With GGA-PBEsol, we obtain for ZrTaWC3 (space group P-3m1) (uniaxial strain ε = -1.6% along [1-100]) a calculated bandgap energy of 0.00 eV.